First-principles data

We ran RPBE ΔSCF on r2SCAN+rVV10 geometries on a surface Ir atom (bonded to 9 Ir, and to Cl of the adsorbate; 1.2 Å below the adsorbate-free surface's top heavy atom) beside intact adsorbed SiH3Cl on 0.25 ML O(fcc)/Ir(111)-(2×2) (areal coverage of 0.98 per square nanometer) (remark: its lab check passed, but had no case like this; at best metastable, as a reacted form is lower) and found that its E$_{B}$(Ir 4f7/2) (E$_{F}$ = 0, calibrated to one experimental line) is 60.32 eV and its binding energy offset of the iridium 4f7/2 photoemission peak from the substrate's own peak is -0.49 eV.